Simulation summary

DFT (PBEsol) gives the (112̄0) surface plane of rhombohedral CSi₃ (R3m) (film 4.9 angstroms in thickness) a work function of 5.08 eV.
PBE0@PBE predicts that a 2D sheet of brucite MgH₂O₂ (P3̄m1) (number of layers: 3) has a calculated band gap of 5.68 eV.
PET-OMat-S (machine-learned potential) predicts that chalcopyrite copper gallium sulfide has an energy of formation of -0.58 eV per atom.
DFT (PBE) gives the (001) surface plane of rock-salt hafnium nitride (Fm3̄m) (film 9.1 angstroms in thickness) (remark: doubtful: it includes the strain energy of another functional's geometry) a surface energy of 1.48 J/m².
PET-OMat-S (machine-learned potential) gives the (112̄0) surface plane of hexagonal HfZrN₂ (P6̄m2) (film 4.7 angstroms in thickness) a surface energy of 2.00 J/m².
optB88-vdW predicts that the (110) surface plane of tetragonal GaTaO₄ (gallium tantalate) (I4₁/amd) (film 9.1 angstroms in thickness) (remark: doubtful: it includes the strain energy of another functional's geometry) has a surface energy of 1.06 J/m².
DFT-LDA gives a sheet of TlGaSeTe (P3m1) (1 layer) a mean electron mass of 0.13 electron masses.
PBE+D3(BJ) predicts that a neutral Te monovacancy (next to 3 Sn) in rhombohedral CdSnGe₂Te₂ (R3m) (24 atoms/cell) has a density of states within about 0.4 eV of the Fermi level of 0.460 states/eV per atom.